Computed values

Q: What does harmonic transition-state theory on r2SCAN+rVV10//rev-vdW-DF2 give for the reaction Ir(MeCp)(cod)* → Ir(cyclo[C(CH2)CHCHCHCH])(cod)* + H* on Ir(211) precovered with 7.7 O per nm² (1.82 nm² cell, cod: 1,5-cyclooctadiene) (remark: the same calculation in rev-vdW-DF2 missed its lab check on clean surfaces' barriers; an adsorbed state may be short-lived; may be too fast, as any rise to the separated fragments isn't counted)?
A: The 200 °C forward rate constant, log10(k/s⁻¹) is 5.0, the 300 °C forward rate constant, log10(k/s⁻¹) is 6.0 and the 400 °C forward rate constant, log10(k/s⁻¹) is 6.7.